compound & system & theory & remark & ΔEB(O 1s, initial state) with respect to the pristine-film O average [eV] & initial-state O 1s core-level binding energy shift relative to the same atom in the defect-free structure [eV] \\
\hline
melt-quenched amorphous InGaZnO4 (quench rate 270 K/ps) & O atom (bonded to 2 In, 1 Ga and 1 Zn; 3.47 Å from the defect) at an O vacancy holding one H (charge +1; as H on metal; the missing O was bonded to 2 In and 2 Ga; nearest metals Ga at 1.9 Å, In at 2.2 Å, Ga at 2.6 Å, In at 2.8 Å and In at 3.5 Å) & r²SCAN & not checked against measurements; a learned potential made the glass; without the cell's charged background, about 0.2 eV higher per unit of positive charge; with the core hole its sign may differ & 0.46 & -0.11 \\